HSEsol predicts that a two-dimensional (2D) nanosheet of Sc2BiSbTe6 (#6) (1 ML) (remark: doubtful) has a valence band maximum below the vacuum level of 4.97 eV.
DFT (PBEsol) gives K2NiCl4 (#139) (remark: doubtful) a volume per atom of 24.0 Å³ per atom.
DFT (PBEsol) predicts that an aluminum dopant on a germanium site (Al_Ge) in Sn2GeSi2 (#12) (1/6 substitution) has a lattice constant a of 7.187 Å, a unit cell dimension b of 4.153 Å, a lattice constant c of 17.57 Å, an average bond length at the dopant site (4 nearest neighbors) of 2.553 Å and a lattice volume change on a per-atom basis of 0.166 %.
HSE06 hybrid DFT predicts that the (0 1 0) Sc7Rh2Se2 surface (#44) (thickness t = 14.0 Å) has a density of states N(E) averaged over approximately EF ± 0.2 eV of 0.508 states/eV per atom.
GW (G0W0 from r²SCAN) predicts that an arsenic dopant on a tellurium site (As_Te) (site 2 of 2) in Ba4SeTe3 (#47) (1/12 substitution) has a theoretical ε(lowest unoccupied) − ε(highest occupied) of 1.081 eV.
HSE06+D3(BJ) gives an iodine dopant on a selenium site (I_Se) (site 3 of 4) in Mo3ReS4Se4 (#156) (1/12 substitution) a density of states N(E) averaged over approximately EF ± 0.4 eV of 0.286 states/eV per atom.
r²SCAN+D3(BJ) gives a gallium dopant on a tantalum site (Ga_Ta) (site 1 of 3) in 4H(a)-TaSe2 (Ga doping level: 6.25%) a lattice constant a of 3.458 Å, an average bond length at the dopant site (6 nearest neighbors) of 2.625 Å and a lattice volume change on a per-atom basis of 0.572 %.
r2SCAN meta-GGA gives Hf5PtZn4 (#123) a lattice constant a of 3.333 Å and a lattice constant c of 16.01 Å.
r2SCAN meta-GGA predicts that W2PtPd3 (#25) has a volume per atom of 14.9 Å³ per atom.
PBEsol+SOC gives a slab model of the (001) surface of DyTiGe (thickness ≈ 8 Å, Sc substituted for the outermost Dy) a work function Φ of 3.30 eV.
HSE06 hybrid DFT predicts that TiMnRh2 (P4/mmm) (remark: doubtful: it includes the strain energy of another functional's geometry) has a ΔEf of -0.92 eV/atom.
BLYP gives SrAu2SnSe3S (#1) (remark: doubtful: it includes the strain energy of another functional's geometry) a SrAu2SnSe4–SrAu2SnS4 mixing energy (I222 endmembers as reference) of -4.480 meV atom⁻¹.
HSE06 hybrid DFT gives a slab model of the (100) surface of YAl3O6 (thickness ≈ 10 Å, indices referred to the ordered cell, Sc substituted for the outermost Al) a theoretical VBM–CBM gap of 2.08 eV.
HSE03 gives Fe4PdNi7 (P-1) a density of states N(E) averaged over approximately EF ± 0.4 eV of 0.406 states/eV per atom, a spin polarization near EF of -48.58 % and a maximum local spin moment of 3.352 μ_B.
DFT (PBEsol) gives a barium dopant on a lanthanum site (Ba_La) in Rb2LaOsO6 (#225) (1/4 substitution) a substitution energy E_sub of 2.73 eV.
OFR2 gives Sb substituting for P in WPO5 (C2/c) (1 in 4) a density of states N(E) averaged over approximately EF ± 0.4 eV of 0.288 states/eV per atom.